Simulation summary

Within DFT-LDA, HgMgAg2As2S6 (space group P1) is found to have a volume of 19.9 Å³ per atom.